DFT results

formula  space group  functional  net magnetization [μ_B/atom]
Br4 Cs2 I2 Np1  I4/mmm  r²SCAN+rVV10  0.33